First-principles data

surface-hydroxylated ($\bar{1}$11)-oriented monoclinic HfO$_2$ carrying 2.3 terminally bound and 2.3 bridged OH per nm², RuO4 adsorbed, simulation cell cross-section 1.31 nm²
functional: transition-state theory on rev-vdW-DF2//r2SCAN+rVV10
remark: not checked against measurements
Arrhenius activation energy E$_a$,des for desorption of the intact molecule, T = 250 °C: 0.97 eV
log10 of the rate constant for non-dissociative desorption in s⁻¹ at 150 °C: 6.2
log10 of the rate constant for non-dissociative desorption in s⁻¹ at 250 °C: 8.5
log10 of the rate constant for non-dissociative desorption in s⁻¹ at 350 °C: 10.0
log10 of the rate constant for non-dissociative desorption in s⁻¹ at 450 °C: 11.0

amorphous WO$_3$ slab with a surface OH density of 4.1 per nm², modeling the native oxide on tungsten, MoCl5 adsorbed on a full inhibitor layer of ethanol (bound by EtOH + OH* → C2H5O* + H2O; 3.4 per nm²), less one molecule per cell,, simulation cell cross-section 1.46 nm²
functional: transition-state theory on rev-vdW-DF2//r2SCAN+rVV10
remark: not checked against measurements; one patch of a glass that a learned potential made; with estimated vibrations
Arrhenius activation energy E$_a$,des for desorption of the intact molecule, T = 400 °C: 0.80 eV
log10 of the rate constant for non-dissociative desorption in s⁻¹ at 250 °C: 10.0
log10 of the rate constant for non-dissociative desorption in s⁻¹ at 400 °C: 11.7
log10 of the rate constant for non-dissociative desorption in s⁻¹ at 550 °C: 12.8

AlN(0001), with NH2 on three in four of the top Al atoms and NH3 on the rest, carrying the product of N-H* + Ru(EtCp)(dmpd) → N-Ru(EtCp)* + Hdmpd, H2 adsorbed, simulation cell cross-section 1.00 nm²
functional: transition-state theory on optB88-vdW//r2SCAN+rVV10
remark: not checked against measurements; the polar slab has an unscreened field; the precursor's own reaction is doubtful
Arrhenius activation energy E$_a$,des for desorption of the intact molecule, T = 250 °C: 0.08 eV
log10 of the rate constant for non-dissociative desorption in s⁻¹ at 150 °C: 11.0
log10 of the rate constant for non-dissociative desorption in s⁻¹ at 250 °C: 11.2
log10 of the rate constant for non-dissociative desorption in s⁻¹ at 350 °C: 11.3
log10 of the rate constant for non-dissociative desorption in s⁻¹ at 450 °C: 11.4

bare c-TaN(100) (distorted), butanethiol adsorbed, simulation cell cross-section 1.54 nm²
functional: transition-state theory on rev-vdW-DF2//r2SCAN+rVV10
remark: not checked against measurements; a structure isn't fully relaxed; its electronic state is in doubt; the ideal slab's distortion is peculiar to this cell
Arrhenius activation energy E$_a$,des for desorption of the intact molecule, T = 250 °C: 1.13 eV
log10 of the rate constant for non-dissociative desorption in s⁻¹ at 150 °C: 4.4
log10 of the rate constant for non-dissociative desorption in s⁻¹ at 250 °C: 7.0
log10 of the rate constant for non-dissociative desorption in s⁻¹ at 350 °C: 8.7
log10 of the rate constant for non-dissociative desorption in s⁻¹ at 450 °C: 9.9

bare C54-TiSi2(001), H2 adsorbed on a full inhibitor layer of trimethoxy(propyl)silane (bound by Si(nPr)(OMe)3 → SiC5H13O2* + CH3O*; 1.3 per nm²), 1.57 nm² cell
functional: transition-state theory on r2SCAN+rVV10
remark: this method missed its lab check on layers' densities and losses; the slab has a lower form
Arrhenius activation energy E$_a$,des for desorption of the intact molecule, T = 250 °C: 0.27 eV
log10(A$_{des}$ / s⁻¹) for molecular desorption at 250 °C: 14.8
log10 of the rate constant for non-dissociative desorption in s⁻¹ at 150 °C: 11.6
log10 of the rate constant for non-dissociative desorption in s⁻¹ at 250 °C: 12.2
log10 of the rate constant for non-dissociative desorption in s⁻¹ at 350 °C: 12.6
log10 of the rate constant for non-dissociative desorption in s⁻¹ at 450 °C: 12.9

wurtzite CoO(0001) with 5.7 bridging OH per nm² (a model of cobalt's native oxide), carrying the product of Mo(CO)6 → Mo(CO)5* + CO, H2 adsorbed, simulation cell cross-section 1.40 nm²
functional: transition-state theory on optB88-vdW//r2SCAN+rVV10
remark: not checked against measurements; this method nearly closes the oxide's gap
Arrhenius activation energy E$_a$,des for desorption of the intact molecule, T = 250 °C: 0.03 eV
log10 of the rate constant for non-dissociative desorption in s⁻¹ at 150 °C: 12.8
log10 of the rate constant for non-dissociative desorption in s⁻¹ at 250 °C: 12.9
log10 of the rate constant for non-dissociative desorption in s⁻¹ at 350 °C: 12.9
log10 of the rate constant for non-dissociative desorption in s⁻¹ at 450 °C: 12.9

bare molybdenum(110), H2 adsorbed on a full inhibitor layer of trimethoxy(phenyl)silane (bound by SiPh(OMe)3 → SiC9H13O3* + ½ H2; 1.3 per nm²), simulation cell cross-section 1.54 nm²
functional: transition-state theory on r2SCAN+rVV10
remark: this method missed its lab check on layers' densities and losses
Arrhenius activation energy E$_a$,des for desorption of the intact molecule, T = 250 °C: 0.32 eV
log10(A$_{des}$ / s⁻¹) for molecular desorption at 250 °C: 14.6
log10 of the rate constant for non-dissociative desorption in s⁻¹ at 150 °C: 10.8
log10 of the rate constant for non-dissociative desorption in s⁻¹ at 250 °C: 11.5
log10 of the rate constant for non-dissociative desorption in s⁻¹ at 350 °C: 12.0
log10 of the rate constant for non-dissociative desorption in s⁻¹ at 450 °C: 12.3

TiN(111), with a full layer of O in the places of the next N, and H on one O in three, (1-ethyl-1,4-cyclohexadiene)(ethylbenzene)ruthenium adsorbed, 0.93 nm² cell
functional: transition-state theory on rev-vdW-DF2//r2SCAN+rVV10
remark: not checked against measurements; crowded by its periodic images
Arrhenius activation energy E$_a$,des for desorption of the intact molecule, T = 250 °C: 1.11 eV
log10 of the rate constant for non-dissociative desorption in s⁻¹ at 150 °C: 5.3
log10 of the rate constant for non-dissociative desorption in s⁻¹ at 250 °C: 7.9
log10 of the rate constant for non-dissociative desorption in s⁻¹ at 350 °C: 9.6
log10 of the rate constant for non-dissociative desorption in s⁻¹ at 450 °C: 10.8

O-precovered W(110) (θ = 0.5 ML, threefold hollows, 2×1 structure), HfCl4 adsorbed on a full inhibitor layer of butanethiol (bound by BuSH → C4H9S* + ½ H2; 5.3 per nm²), less one molecule per cell,, simulation cell cross-section 1.70 nm²
functional: transition-state theory on r2SCAN+rVV10
remark: not checked against measurements; the adsorbed precursor has a lower state, perhaps behind a barrier; the reference layer relaxed to a lower form; with estimated vibrations
Arrhenius activation energy E$_a$,des for desorption of the intact molecule, T = 250 °C: 0.40 eV
log10(A$_{des}$ / s⁻¹) for molecular desorption at 250 °C: 16.5
log10 of the rate constant for non-dissociative desorption in s⁻¹ at 150 °C: 11.7
log10 of the rate constant for non-dissociative desorption in s⁻¹ at 250 °C: 12.6

bare NiSi(010) surface, indexed in Pnma with b as the shortest axis, bis(ethylcyclopentadienyl)ruthenium adsorbed on a full inhibitor layer of (dimethylamino)trimethylsilane (bound by SiMe3(NMe2) → SiC5H14N* + ½ H2; 0.9 per nm²), simulation cell cross-section 1.13 nm²
functional: transition-state theory on rev-vdW-DF2//r2SCAN+rVV10
remark: not checked against measurements; the slab has a lower form; with estimated vibrations
Arrhenius activation energy E$_a$,des for desorption of the intact molecule, T = 250 °C: 0.98 eV
log10 of the rate constant for non-dissociative desorption in s⁻¹ at 150 °C: 6.5
log10 of the rate constant for non-dissociative desorption in s⁻¹ at 250 °C: 8.8
log10 of the rate constant for non-dissociative desorption in s⁻¹ at 350 °C: 10.3

(2×2) oxygen-covered Ru(0001) surface (¼ ML in threefold hcp sites), MoCl5 adsorbed on a full inhibitor layer of aniline (bound by aniline → C6H6N* + ½ H2; 4.0 per nm²), simulation cell cross-section 1.76 nm²
functional: transition-state theory on r2SCAN+rVV10
remark: not checked against measurements; each molecule is taken to wait as the bound ion; the adsorbed precursor is ionized, so this holds only at about one per cell; with estimated vibrations
Arrhenius activation energy E$_a$,des for desorption of the intact molecule, T = 400 °C: 1.52 eV
log10(A$_{des}$ / s⁻¹) for molecular desorption at 400 °C: 16.8
log10 of the rate constant for non-dissociative desorption in s⁻¹ at 250 °C: 2.2
log10 of the rate constant for non-dissociative desorption in s⁻¹ at 400 °C: 5.5
log10 of the rate constant for non-dissociative desorption in s⁻¹ at 550 °C: 7.5

amorphous Si3N4 with 4.3 NH2 and 4.3 NH per nm², bis(ethylcyclopentadienyl)ruthenium adsorbed on a full inhibitor layer of (3-aminopropyl)triethoxysilane (bound by APTES → SiC9H22NO3* + H*; 1.7 per nm²), 1.16 nm² cell
functional: transition-state theory on ωB97M-V//r2SCAN+rVV10
remark: not checked against measurements; one patch of a glass that a learned potential made; the reference layer relaxed to a lower form; the slab has a lower form; with estimated vibrations
Arrhenius activation energy E$_a$,des for desorption of the intact molecule, T = 250 °C: 0.99 eV
log10 of the rate constant for non-dissociative desorption in s⁻¹ at 150 °C: 6.4
log10 of the rate constant for non-dissociative desorption in s⁻¹ at 250 °C: 8.7
log10 of the rate constant for non-dissociative desorption in s⁻¹ at 350 °C: 10.2